{"formula": "Si(100)-(2×1) with mixed OH/H termination, one OH and one H on every dimer, all OH on a common side of the row", "case": "etch step (*Si)2(*SiH)Si(OH) + HF(g) → (*Si)(*SiH)SiF(OH) + *SiH (HF breaking the Si-Si back bond), 1.18 nm² supercell", "xc": "r2SCAN+rVV10", "d_Si-F (new bond, product) [angstrom]": 1.61, "d_Si-H (new bond, product) [angstrom]": 1.49}
{"formula": "OH-covered SiO2 (101) surface (α-cristobalite model) with 4.9 (Si-O)3Si-OH groups per nm²", "case": "etch step (*CH2)2(*O)SiF + CH3F(g) → (*CH2)(*O)SiF2 + *CH2(CH3) (CH3F breaking the Si-C back bond; CH2 in place of two of the site's O neighbours), 1.63 nm² supercell", "xc": "r2SCAN+rVV10", "d_Si-F (new bond, product) [angstrom]": 1.60, "length of the new C-C bond in the product [Å]": 1.54}